{"formula": "cubic AsMnPd", "sg": "F-43m", "xc": "DFT-PBE", "maximum magnetic moment on an individual atom [μ_B]": 3.85, "saturation magnetic polarisation J_s [T]": 0.88, "magnitude of the spin polarization at the Fermi level [%]": 54, "energy of the lowest non-ferromagnetic order relative to the ferromagnetic state [meV per magnetic atom]": 135}
{"formula": "Li3NiF4", "sg": "I4/mmm", "xc": "r2SCAN+U", "maximum magnetic moment on an individual atom [μ_B]": 0.95, "saturation magnetic polarisation J_s [T]": 0.00, "energy of the lowest non-ferromagnetic order relative to the ferromagnetic state [meV per magnetic atom]": -21}
{"formula": "rhombohedral CrSe2Tl", "sg": "R-3m", "xc": "r2SCAN+rVV10", "maximum magnetic moment on an individual atom [μ_B]": 2.99, "saturation magnetic polarisation J_s [T]": 0.38, "magnitude of the spin polarization at the Fermi level [%]": 78, "energy of the lowest non-ferromagnetic order relative to the ferromagnetic state [meV per magnetic atom]": 6}
{"formula": "tetragonal MnRbSe2", "sg": "I-4m2", "xc": "DFT-r2SCAN", "maximum magnetic moment on an individual atom [μ_B]": 3.94, "saturation magnetic polarisation J_s [T]": 0.41, "magnitude of the spin polarization at the Fermi level [%]": 100, "energy of the lowest non-ferromagnetic order relative to the ferromagnetic state [meV per magnetic atom]": 34}
{"formula": "YZrSb", "sg": "I4/mmm", "xc": "r2SCAN+rVV10", "remark": "the magnetic order is undecided", "maximum magnetic moment on an individual atom [μ_B]": 0.08, "saturation magnetic polarisation J_s [T]": 0.05, "magnitude of the spin polarization at the Fermi level [%]": 20, "energy of the lowest non-ferromagnetic order relative to the ferromagnetic state [meV per magnetic atom]": 1}
{"formula": "γ-FeLiO2", "sg": "I4_1/amd", "expt.": "ordered moment 4.5 μB (tetragonal, for Fe, 77 K)", "xc": "DFT-r2SCAN", "maximum magnetic moment on an individual atom [μ_B]": 3.84, "saturation magnetic polarisation J_s [T]": 0.00, "energy of the lowest non-ferromagnetic order relative to the ferromagnetic state [meV per magnetic atom]": -234}
{"formula": "orthorhombic C2LuMn", "sg": "Pnma", "xc": "DFT-r2SCAN", "maximum magnetic moment on an individual atom [μ_B]": 2.01, "saturation magnetic polarisation J_s [T]": 0.00, "magnitude of the spin polarization at the Fermi level [%]": 0.0, "energy of the lowest non-ferromagnetic order relative to the ferromagnetic state [meV per magnetic atom]": -43}
{"formula": "NaV2S4", "sg": "C2/m", "xc": "DFT-PBEsol", "remark": "the magnetic order is undecided", "maximum magnetic moment on an individual atom [μ_B]": 0.30, "saturation magnetic polarisation J_s [T]": 0.00, "magnitude of the spin polarization at the Fermi level [%]": 0.0, "energy of the lowest non-ferromagnetic order relative to the ferromagnetic state [meV per magnetic atom]": -1}